crystal & case & functional & remark & elastic strain energy [meV atom⁻¹] \\
\hline
ordered W$_{0.5}$Mo$_{0.5}$Te$_{2}$ & isolated sheet, -2% uniaxial strain along a shortest lattice vector & DFT (PBE) & doubtful: it includes the strain energy of another functional's geometry & 7.959 \\